First-principles data

cubic Bi1 La1 Ni1 (F$\bar{4}$3m, No. 216) was studied in GGA-PBEsol, where its B$_0$ equals 81 GPa. orthorhombic Ge1 Mo3 Si5 (Imm2, No. 44) was studied in GGA-PBEsol, where its B$_0$ equals 212 GPa. Within PET-OMat-S (machine-learned potential), trigonal Co2 Pt1 Te6 (P$\bar{3}$1m, No. 162) is found to have a B$_0$ of 44 GPa. Within GGA-PBEsol, Ga8PAs6Sb (Cm) is found to have a B$_0$ of 67 GPa. ScGe3 (Cmcm) was studied in GGA-PBEsol, where its B$_0$ equals 88 GPa. Within r²SCAN, AlGaBi2O8 (Immm) is found to have a B$_0$ of 186 GPa. orthorhombic Ge1 O3 Zn1 (Pnma, No. 62) was studied in GGA-PBEsol, where its B$_0$ equals 218 GPa. Within r²SCAN, monoclinic Ba1 S1 Se1 Zn1 (P2/m, No. 10) is found to have a B$_0$ of 27 GPa.